Calculated properties

BaPtO3 (Pnma, #62) / DFT-r2SCAN / E_form -1.74 eV atom⁻¹
Cr2AlB2 (Pmmn, #59) / DFT-PBE / magnetic moment 0.00 Bohr magnetons per atom
Y3PbB (Pm-3m) / DFT-r2SCAN / atomic volume 25.6 Å³ per atom
CaPd3S4 (Pm-3n, #223) / DFT-r2SCAN / atomic volume 18.5 Å³ per atom